Within PBE+D3(BJ), Mg2CdCl6 (C2/m) is found to have an electron band mass of 0.53 mₑ.